1. α-Al2O3 [R-3c], Cl on O's site next to Ge on Al's site, charge -1, spin 1/2, about C1 symmetry, nucleus: O with 3 Al at 1.78 to 1.88 Å, 2.84 Å from the atom with the most spin: HSE isotropic hyperfine parameter a for ¹⁷O -22.4 MHz, A_dip(¹⁷O) (A∥ = A_iso + 2A_dip) -3.86 MHz, ¹⁷O NQCC 3.49 MHz, asymmetry parameter of the electric-field-gradient (EFG) tensor 0.40, Voronoi spin population of the atom 0.040 electrons, s-projected spin magnetization within the atom's PAW sphere 0.002 electrons
2. HfO2 [Pca21], La on Hf's site next to Ta on Hf's site, charge -3, spin 1/2, about C1 symmetry, nucleus: O with 1 Ta at 2.00 Å, 1 Hf at 2.04 Å and 1 La at 2.45 Å, 2.0 Å from the atom with the most spin: r2SCAN on HSE06 geometries (remark: the electron may be partly the host's own; in a test radical the isotropic part was over 25% off the all-electron value) isotropic hyperfine parameter a for ¹⁷O -7.08 MHz, A_dip(¹⁷O) (A∥ = A_iso + 2A_dip) -6.40 MHz